First-principles data

PBEsol ΔSCF on r2SCAN+rVV10 geometries gives a Si atom (bonded to F and 3 C) of intact adsorbed SiMe3F on bare Ru(0001) (coverage 0.99 per nm²) (remark: not checked against measurements; at best metastable, as a reacted form is lower; the hole is probably overscreened in this small cell) a core-level Si 2p3/2 binding-energy shift (relative to Si bonded to F and 3 C in gaseous SiMe3F, after adding the adsorbate-free surface's work function) of -0.53 eV.
HSE06 ΔSCF on r2SCAN+rVV10 geometries predicts that a Si atom (bonded to 4 Cl, and to O of the surface) of intact adsorbed SiCl4 on bare, unpassivated (-111) surface of the monoclinic polymorph of HfO2 (surface concentration Γ = 0.76 nm⁻²) (remark: not checked against measurements; at best metastable, as a reacted form is lower) has a ΔBE(Si 2p3/2) vs. gas-phase SiCl4 (reference Si bonded to 4 Cl) of -1.81 eV.
r2SCAN ΔSCF on r2SCAN+rVV10 geometries gives a Si atom (in SiH3; bonded to 3 H, and to O of the surface) of the adsorbed product of the step O-H* + Si2H6 → O-SiH3* + SiH4 on α-cristobalite SiO2(101) with 4.9 single silanols per nm² (coverage 0.61 per nm²) (remark: not checked against measurements; the product may have lower forms) a Si 2p3/2 CLS vs. the Si site with 3 H and one Si as bonded neighbors in gas-phase Si2H6 of 0.81 eV, a Si 2p3/2 BE shift due to initial-state effects (ref. Si bound to 3 H and Si in Si2H6 vapour) of 0.98 eV and a ΔBE_final-state(Si 2p3/2) vs. Si bonded to 3 H and Si in Si2H6(g) of -0.17 eV.
PBEsol ΔSCF on r2SCAN+rVV10 geometries gives a Si atom (bonded to 4 O) of intact adsorbed Si(OEt)4 on bare α-Al2O3(0001) (coverage 0.73 per nm²) (remark: not checked against measurements) a core-level Si 2p3/2 binding-energy shift (relative to Si bonded to 4 O in gaseous Si(OEt)4) of 0.80 eV.